First-principles data

[r2SCAN+rVV10] slab model of the monoclinic Hf0.5Zr0.5O2 (011) surface (P21/c, free-standing, 8 cation layers), cations ordered in alternating Hf and Zr planes, 3 HCl per surface, in-plane cell area 38 Å² (remark: not checked against measurements; some molecules are loosely bound and turn easily; sensitive to the arrangement of H): average bond distance in metal layer 7 counting from the face with the higher vacuum energy = 2.147 Å, average bond distance in metal layer 8 counting from the face with the higher vacuum energy = 2.231 Å